DFT results

reaction NbH3Cp2(g) + 4 SiH3N(CH3)2(g) → NbSi2(s) + 2 cyclo[CH(SiH3)CHCHCHCH](g) + 4 CH3NCH2(g) + 13/2 H2(g); rev-vdW-DF2 (remark: this method missed its lab check, putting depositions too far uphill); ZPE-uncorrected reaction energy (electronic energies only): 5.10 eV; Gibbs reaction energy at 200 °C, all gases at 1 bar each: -0.46 eV; Gibbs reaction energy at 300 °C, all gases at 1 bar each: -1.43 eV; Gibbs reaction energy at 400 °C, all gases at 1 bar each: -2.41 eV